Compound; Space group; Case; Functional; Remark; Result
heavily doped GaAs (F-43m) with 3.7% substitution of As by Se ([Se] = 8.1×10²⁰ cm⁻³); -; periodically repeated neutral dopants, lattice constants fixed at the undoped r2SCAN values, no SOC; TASK on r2SCAN geometries; "not checked against measurements; the sampled k-points may miss some valleys"; Fermi level relative to the conduction band minimum of the undoped host at the same electron concentration with a jellium background 0.686 eV
Ru thermal ALD on Ru(0001) with RuCl₄ as the precursor and NH₃ as the co-reactant; -; doses: 10 Pa for 2 s then 100 Pa for 10 s, with 5 s purges; a mean-field microkinetic model on r2SCAN+rVV10//rev-vdW-DF2 (worse than guessing on published processes); "this model missed its lab check; the precursor may be bound too weakly, as this method favours another spin; no growth of Ru; that may be false, as this functional puts deposition too far uphill"; "net growth per cycle of ruthenium at a deposition temperature of 100 °C 0.00 atoms/nm²; net growth per cycle of ruthenium at a deposition temperature of 200 °C 0.00 atoms/nm²"
bare α-quartz SiO2(0001), closed by siloxane bridges; -; "band of the antisymmetric deformation of CH3 bonded to N (mixed with the antisymmetric deformation of CH3 bonded to C; scissor of CH2 bonded to C and N; 8 modes per cell) at the reacting site after the step Hf(NEtMe)4 → Hf(NEtMe)3* + NEtMe*, 1.4 nm² cell"; r2SCAN+rVV10; the product may have lower forms; relative weight of the specified vibration in the band 66 %
cubic AlSc; Pm-3m; missing Al atom; r2SCAN + transition-state theory with r2SCAN vibrations; this method missed its lab check on diffusion in compounds; log10 D_d (D_d in cm²/s, diffusivity of the defect itself, T = 300 °C) -17.5
lanthanum-doped ZrO₂ in the polar Pca2_1 phase, La on 6.25% of cation sites with compensating V_O on 1.56% of O sites; -; stress-free, one Zr₃₀La₂O₆₃ SQS, monodomain, 1 = long axis, 3 = polarization direction with fluorite as the nonpolar reference; DFT-HSE06; not checked against measurements; "piezoelectric modulus e33 -1.41 C/m2; piezoelectric modulus e31 -2.01 C/m2; piezoelectric modulus e32 -1.82 C/m2; piezoelectric modulus e15 -0.42 C/m2; piezoelectric modulus e24 0.58 C/m2"
Al₂O₃ (amorphous, 7.2 surface F per nm²); -; "surface F atom (bonded to Al; accepting an H bond from S; 0.3 Å above the adsorbate-free surface's top heavy atom) beside intact adsorbed H2S, coverage 0.90 × 10¹⁴ cm⁻²"; HSE06 ΔSCF on r2SCAN+rVV10 geometries; "its lab check passed, but had no case like this; one small patch, and a learned potential made the glass; the surface is metastable, as it has a lower form; a bond of the surface opens"; F 1s BE (vs. E_vac of the adsorbate-free surface, one-point calibration to experiment) 691.31 eV
rock-salt magnesium oxide; -; defect pair of a N dopant on an O site and an interstitial H atom, most stable geometry for each charge state; DFT-r2SCAN; "the supercell may bias an open shell's anisotropy; not checked against measurements"; "lower bound over defect orientations of the formation energy change per unit tensile biaxial strain in the (001) plane, charge +1, Fermi level at VBM -100 meV/%; maximum dE_f/dε over defect orientations for biaxial tensile strain in the (001) plane, q = +1, E_F at the VBM -89 meV/%; lowest slope of formation energy vs. tensile strain among defect orientations, uniaxial stress along [110], charge +1, Fermi level at the valence band maximum -65 meV/%; formation energy change per unit tensile strain under [110] uniaxial stress, highest value over orientations, q = +1, E_F at the valence band maximum -21 meV/%"
cubic W (tungsten); Pm-3n; Al diffusing by the vacancy mechanism, W-site substitutional–vacancy pair, vacancy also on the W site; DFT-r2SCAN; not checked against measurements; "migration barrier E_m (∥ [010]) 2.90 eV; upper limit on the migration energy for diffusion in all three dimensions 2.91 eV; highest saddle-point energy for solute jumps, relative to the most stable solute–vacancy pair 2.43 eV; vacancy–solute binding energy, positive for attraction 0.09 eV"